First-principles data

formula, symmetry, case, method, result
YPd₃Al₂, "P6₃/mmc, hexagonal", "neutral C interstitial, 36-atom host supercell", r²SCAN, density of states N(E) averaged over approximately EF ± 0.4 eV 0.406 states/eV per atom
RhCo₄(110) surface, "I4/mmm, tetragonal", 5.4 Å thick layer, r²SCAN, work function φ 4.50 eV